We ran rev-vdW-DF2 on the band of the bend of SiH bonded to three Si (6 modes per cell) at the reacting site before the step Si-H* + Hf(NEt2)4 → Si-Hf(NEt2)3* + HNEt2 on Si(100)-(2×1):H with one H bonded to each Si of every dimer (cell area 1.2 nm²) and found that its intensity-weighted mean harmonic frequency is 595 cm^-1.
We ran DFT-PBEsol on the band of the bend of OH bonded to Si (the highest in wavenumber of 3 such; one mode per cell) at the reacting site after the step O-H* + O-MoOCl3* → (O)2MoOCl2* + HCl (earlier: MoOCl4 binds at O-H and loses Cl as HCl) on amorphous SiO2 with 4.1 OH per nm² (1.5 nm² cell) (remark: such values missed their lab check in r2SCAN+rVV10; one small patch, and a learned potential made the glass; another conformer than in r2SCAN+rVV10; the product may have lower forms) and found that its vibrational frequency in the harmonic approximation is 1085 cm^-1.
We ran r2SCAN+rVV10 on the band of the symmetric C-H stretch of CH3 bonded to N (6 modes per cell) at the reacting site after the step O-H* + Hf(NMe2)4 → O-Hf(NMe2)3* + HNMe2 on β-Si3N4(0001) with 6.0 OH/nm² and 6.0 NH/nm² (cell area 1.5 nm²) (remark: such values missed their lab check in r2SCAN+rVV10; the product may have lower forms) and found that its intensity-weighted mean harmonic frequency is 2950 cm^-1, its Morse-estimated fundamental ν01 is 2820 cm^-1 and its harmonic frequency ω of the deuterated analog (D for H) is 2118 cm^-1.
We ran DFT-r2SCAN on the H–Ti complex (H_i–Ti_Hf) in o-HfO2 in Pca21 (charge -3, C1 symmetry, local vibrational mode: the 2nd highest of 3) and found that its vibrational frequency in the harmonic approximation is 1408 cm^-1 and its harmonic wavenumber with deuterium substituted for the hydrogen atom of the defect is 1008 cm^-1.
When the band of the C-C stretch of CH3 bonded to C (mixed with the skeletal bend at C bonded to three C and Pt; skeletal bend at Pt bonded to seven C and two Ru; one mode per cell) at the reacting site after the step Pt(MeCp)Me3 → Pt(MeCp)Me2* + Me* on O/Ru(0001) at θ = 1/4 ML, hcp hollow sites, (2×2) (cell area 1.0 nm²) is calculated with DFT-PBEsol (remark: such values missed their lab check in r2SCAN+rVV10; the product may have lower forms), the vibrational frequency in the harmonic approximation is 621 cm^-1.
We ran r2SCAN+rVV10 on the band of the symmetric Si-C stretch of CH3 bonded to Si (one mode per cell) at the reacting site after the step SiMe3(NMe2) → SiMe3* + NMe2* on bare GaN(10-10) surface (cell area 1.0 nm²) (remark: the product may have lower forms) and found that its vibrational frequency in the harmonic approximation is 619 cm^-1 and its harmonic frequency ω of the deuterated analog (D for H) is 550 cm^-1.
When Si on In's site next to Zn on In's site in bixbyite In2O3 in Ia-3 (charge 0, C1 symmetry, local vibrational mode: the 3rd highest of 4 found about its light atoms) is calculated with HSE06 at r2SCAN's lattice (remark: its lab check passed, but had no case like this; the structure may be metastable in r2SCAN), the vibrational frequency in the harmonic approximation is 753 cm^-1.